Within AFQMC on cohesion (with the RPA's size correction), AgScS₂ (space group P3m1, no. 156) is found to have an AFQMC cohesive energy of 4.61 eV per atom and a correlation fraction of the cohesive energy (E_coh^corr/E_coh) of 36 %.
Within AFQMC on cohesion (with the RPA's size correction), CaTiN₂ (space group Pmmn, no. 59) is found to have an AFQMC cohesive energy of 5.51 eV per atom and a correlation fraction of the cohesive energy (E_coh^corr/E_coh) of 50 %.
chalcopyrite BeCN₂ (space group I-42d, no. 122) was studied in AFQMC on cohesion (with the RPA's size correction), where its AFQMC cohesive energy equals 5.68 eV per atom and its correlation fraction of the cohesive energy (E_coh^corr/E_coh) equals 38 %.
Within AFQMC on cohesion (with the RPA's size correction), AgCuAl₂O₄ (space group P-6m2, no. 187) is found to have an AFQMC cohesive energy of 5.32 eV per atom and a correlation fraction of the cohesive energy (E_coh^corr/E_coh) of 37 %.
kesterite Cu2ZnSiS4 (space group I-4) was studied in AFQMC on cohesion (with the RPA's size correction), where its AFQMC cohesive energy equals 3.92 eV per atom and its correlation fraction of the cohesive energy (E_coh^corr/E_coh) equals 44 %.
Cs₂HgS₂ (space group I4/mmm, no. 139) was studied in AFQMC on cohesion (with the RPA's size correction), where its AFQMC cohesive energy equals 2.63 eV per atom and its correlation fraction of the cohesive energy (E_coh^corr/E_coh) equals 42 %.
Within AFQMC on cohesion (with the RPA's size correction), MgZr3O4N2 (space group P1) is found to have an AFQMC cohesive energy of 6.90 eV per atom and a correlation fraction of the cohesive energy (E_coh^corr/E_coh) of 35 %.
ZnMoN₂ (space group R3m, no. 160) was studied in AFQMC on cohesion (with the RPA's size correction), where its AFQMC cohesive energy equals 4.85 eV per atom and its correlation fraction of the cohesive energy (E_coh^corr/E_coh) equals 76 %.
Within AFQMC on cohesion (with the RPA's size correction), 2H-WSeS (space group P63mc) is found to have an AFQMC cohesive energy of 5.63 eV per atom and a correlation fraction of the cohesive energy (E_coh^corr/E_coh) of 66 %.
CaMgTe₂ (space group R-3m, no. 166) was studied in AFQMC on cohesion (with the RPA's size correction), where its AFQMC cohesive energy equals 3.49 eV per atom and its correlation fraction of the cohesive energy (E_coh^corr/E_coh) equals 35 %.
Within AFQMC on cohesion (with the RPA's size correction), ordered Mg₀.₅Zn₀.₅O (space group P3m1, no. 156) is found to have an AFQMC cohesive energy of 4.45 eV per atom and a correlation fraction of the cohesive energy (E_coh^corr/E_coh) of 34 %.
Within AFQMC on cohesion (with the RPA's size correction), ScNbN₂ (space group P6₃/mmc, no. 194) is found to have an AFQMC cohesive energy of 7.09 eV per atom and a correlation fraction of the cohesive energy (E_coh^corr/E_coh) of 50 %.
LiInS (space group P4/nmm, no. 129) was studied in AFQMC on cohesion (with the RPA's size correction), where its AFQMC cohesive energy equals 3.28 eV per atom and its correlation fraction of the cohesive energy (E_coh^corr/E_coh) equals 42 %.
Within AFQMC on cohesion (with the RPA's size correction), ordered Mg₀.₂₅Zn₀.₇₅O (space group I4/mmm, no. 139) is found to have an AFQMC cohesive energy of 4.08 eV per atom and a correlation fraction of the cohesive energy (E_coh^corr/E_coh) of 39 %.
In₂Ti₂O₇ (space group C2/m, no. 12) was studied in AFQMC on cohesion (with the RPA's size correction), where its AFQMC cohesive energy equals 5.64 eV per atom and its correlation fraction of the cohesive energy (E_coh^corr/E_coh) equals 42 %.
Ag₂CuAsS₄ (space group I-42m, no. 121) was studied in AFQMC on cohesion (with the RPA's size correction), where its AFQMC cohesive energy equals 3.22 eV per atom and its correlation fraction of the cohesive energy (E_coh^corr/E_coh) equals 58 %.
zinc blende AlP was studied in AFQMC on cohesion (with the RPA's size correction), where its AFQMC cohesive energy equals 4.31 eV per atom and its correlation fraction of the cohesive energy (E_coh^corr/E_coh) equals 38 %. Experiment gives it a cohesive energy of 4.26 eV per atom (bulk 3D crystal).
Within AFQMC on cohesion (with the RPA's size correction), RbTlO2 (space group I-42d) is found to have an AFQMC cohesive energy of 3.26 eV per atom and a correlation fraction of the cohesive energy (E_coh^corr/E_coh) of 60 %.
Within AFQMC on cohesion (with the RPA's size correction), chalcopyrite CuAlSe₂ is found to have an AFQMC cohesive energy of 3.93 eV per atom and a correlation fraction of the cohesive energy (E_coh^corr/E_coh) of 41 %.
Within AFQMC on cohesion (with the RPA's size correction), YSc(BO3)2 (space group R-3) is found to have an AFQMC cohesive energy of 7.06 eV per atom and a correlation fraction of the cohesive energy (E_coh^corr/E_coh) of 27 %.
Within AFQMC on cohesion (with the RPA's size correction), LiCuP2N4 (space group I-4) is found to have an AFQMC cohesive energy of 4.57 eV per atom and a correlation fraction of the cohesive energy (E_coh^corr/E_coh) of 50 %.
Sc₄ZrO₂N₄ (space group C2/m, no. 12) was studied in AFQMC on cohesion (with the RPA's size correction), where its AFQMC cohesive energy equals 6.76 eV per atom and its correlation fraction of the cohesive energy (E_coh^corr/E_coh) equals 37 %.
BaCuNbS₄ (space group I-4, no. 82) was studied in AFQMC on cohesion (with the RPA's size correction), where its AFQMC cohesive energy equals 4.86 eV per atom and its correlation fraction of the cohesive energy (E_coh^corr/E_coh) equals 45 %.
MgMo₂N₄ (space group R-3m, no. 166) was studied in AFQMC on cohesion (with the RPA's size correction), where its AFQMC cohesive energy equals 5.67 eV per atom and its correlation fraction of the cohesive energy (E_coh^corr/E_coh) equals 72 %.
Within AFQMC on cohesion (with the RPA's size correction), MgZn₂GaN₃ (space group R3m, no. 160) is found to have an AFQMC cohesive energy of 3.55 eV per atom and a correlation fraction of the cohesive energy (E_coh^corr/E_coh) of 52 %.
Ag₂GaIO₆ (space group R3, no. 146) was studied in AFQMC on cohesion (with the RPA's size correction), where its AFQMC cohesive energy equals 3.37 eV per atom and its correlation fraction of the cohesive energy (E_coh^corr/E_coh) equals 64 %.
Within AFQMC on cohesion (with the RPA's size correction), ZnBeWMoN4 (space group P3m1) is found to have an AFQMC cohesive energy of 5.62 eV per atom and a correlation fraction of the cohesive energy (E_coh^corr/E_coh) of 63 %.
Within AFQMC on cohesion (with the RPA's size correction), MgBe₂S₃ (space group Cc, no. 9) is found to have an AFQMC cohesive energy of 4.34 eV per atom and a correlation fraction of the cohesive energy (E_coh^corr/E_coh) of 28 %.
β-SeO₂ (space group Pmc2₁, no. 26) was studied in AFQMC on cohesion (with the RPA's size correction), where its AFQMC cohesive energy equals 3.41 eV per atom and its correlation fraction of the cohesive energy (E_coh^corr/E_coh) equals 74 %.